Calculations on Sc2SbS (space group R-3m) with BLYP (remark: doubtful: it includes the strain energy of another functional's geometry) yield a ΔE$_f$ of -1.3 eV per atom.
With r2SCAN-L, we obtain for PbCd$_2$Te$_3$ (space group C2/c) (remark: doubtful: it includes the strain energy of another functional's geometry) a ΔE$_f$ of -0.4 eV per atom.